Simulation summary

* 2% biaxially tensile-strained free-standing ML 2H-WSe2 containing one Se_W defect: HSE06 (remark: such values missed their lab check) (+1/0) CTL above the VBM 0.20 eV, (+1/0) CTL below the CBM 1.59 eV, absolute (+1/0) transition level (vacuum level = 0) -5.36 eV, (0/−1) CTL above the VBM 1.33 eV, (0/−1) CTL below the CBM 0.46 eV, absolute (0/-1) transition level (vacuum level = 0) -4.23 eV